DFT results

When Al-site Zn in trigonal Al3Cu2RhHf3 (P31m) (1/9 substitution) is calculated with r²SCAN, the length of lattice vector a is 6.465 Å, the lattice parameter c is 4.061 Å, the average distance from the impurity site to the 12 nearest atoms is 2.839 Å and the ΔV_atom/V_atom is -0.174 %.
We ran GGA-PBEsol on the tetragonal HfBa2Se4 (1 0 0) surface (I4/mmm) (10.2 Å thin film) and found that its surface energy per unit area is 0.38 J/m².